r2SCAN, calibrated run on monoclinic LiFeGe (lithium iron germanide) [P2₁/m], element: Fe finished: ⁵⁷Fe isomer shift = 0.24 mm/s